DFT results

tetragonal La6FeNiIn2 in I4mm by r2SCAN => Ni 3d orbital occupancy per atom 8.8, DOS-weighted average of E − E_F over occupied Ni 3d states -2.96 eV, In 5s orbital occupancy per atom 1.3, DOS-weighted average of E − E_F over occupied In 5s states -4.81 eV, In 5p orbital occupancy per atom 2.4, DOS-weighted average of E − E_F over occupied In 5p states -0.79 eV
triclinic C13H6CrO5 in P-1 by r2SCAN+rVV10 => O 2p orbital occupancy per atom 4.5, barycentre of the filled part of the O 2p band referenced to the valence band edge E_v -5.05 eV
monoclinic Sr2Ir2InSn3 in Cm by r2SCAN => Ir 5d orbital occupancy per atom 8.3, DOS-weighted average of E − E_F over occupied Ir 5d states -2.43 eV, In 5s orbital occupancy per atom 1.3, DOS-weighted average of E − E_F over occupied In 5s states -5.62 eV, In 5p orbital occupancy per atom 2.3, DOS-weighted average of E − E_F over occupied In 5p states -2.76 eV
monoclinic Fe(SeO3)F in P21/c by r2SCAN+U => F 2p orbital occupancy per atom 5.7, barycentre of the filled part of the F 2p band referenced to the valence band edge E_v -3.30 eV